Computed values

When Ti2Zn (Cmcm) is calculated with r²SCAN, the L* value is 80, the color coordinate a* is -2, the b* coordinate in CIELAB colour space is 4 and the chroma C* is 4.